- full-Heusler BiTlLi2: r²SCAN mean atomic volume 22.9 Å³/atom
- Pb2BaF6 (No. 189): HSE06 calculated minimum direct band gap 4.76 eV, calculated SOC-corrected band gap 4.12 eV
- Se2S (No. 5), temperature: 600, bands: hse06, carriers: electrons, doping: 19: perturbation theory (r²SCAN) electronic contribution to the dielectric constant as entered in AMSET 8.2
- WSnO4 (No. 15): r²SCAN crystal density 6.82 g/cm^3, decomposition energy ΔEd (compound minus competing phases) 75 meV/atom, cohesion energy 5.71 eV/atom
- Mg2BeTeSe2 (Imm2), temperature: 300: Boltzmann equation in r²SCAN+rVV10 directionally averaged lattice thermal conductivity κL at 300 K from the r2SCAN phonon BTE 16.72 W/(m·K), smallest principal value of the lattice thermal conductivity tensor at 300 K from r²SCAN with van der Waals interactions 14.6 W/(m·K), κL anisotropy (max/min) at 300 K from the r²SCAN phonon BTE 1.40, average phonon broadening relative to mode frequency at 300 K from the BTE with the r2SCAN functional 0.59 %, relative coherence contribution to the lattice thermal conductivity at 300 K (BTE, r2SCAN) 0.41 %
- B4O3N2 (P21/m): r²SCAN+rVV10 modulus of rigidity (G) 65 GPa, E-modulus 159 GPa
- ordered Mg2.5Zn0.5SbAs (No. 156): r²SCAN mean atomic volume 22.9 Å³/atom
- HfBi2O4S (No. 7): HSE06 calculated band-gap energy 1.88 eV
- Sc4Y3Se8 (No. 166): r²SCAN mean atomic volume 23.2 Å³/atom
- Al3SbTe3 (No. 38), (010) slab: r²SCAN+rVV10 surface energy σ 0.54 J m⁻²
- KMn2Bi2 (I4/mmm): PBEsol lowest principal resistivity ρ_min at 300 K (phonon scattering only) 192.18 uOhm cm, magnitude of the average transport spin polarization (electron–phonon scattering only) 0.00 %, largest phonon-limited transport spin polarisation along any direction 0.00 %
- NdCs2IO6 (No. 225), gap: G0W0: the Bethe-Salpeter equation (on r²SCAN's bands) S1 exciton binding energy (BSE) 0.800 eV, energy of the first bright exciton relative to the lowest singlet exciton 659 meV, offset above S1 of the lowest singlet exciton that is not optically dark 659 meV, total oscillator strength of the lowest bright exciton 1.06 per nm³, oscillator strength f of the lowest-energy bright exciton, maximized over light polarization 1.1 per nm³, exciton singlet–triplet splitting 307.0 meV
- Li4Pd2GeTe (P-4m2), (101) surface: r²SCAN+rVV10 surface energy σ 0.76 J m⁻²
- VTlCl6 (No. 15): HSE06 calculated band-gap energy 1.66 eV
- β-TiAl2O5, temperature: 300, carriers: holes, doping: 19: r²SCAN p-type power factor anisotropy at 300 K (AMSET, best-axis peak over worst-axis value at the same doping) 3.4, dimensionless figure of merit at 300 K, optimized over hole concentration, for an assumed phonon thermal conductivity 0.18, hole deformation potential 1.7 eV, electronic contribution to the dielectric constant as entered in AMSET 3.9, relative permittivity εr (static, AMSET input) 14.3
- La2YAlTe6 (Cmc21): r²SCAN+rVV10 net magnetic moment μ 0.00 μB/atom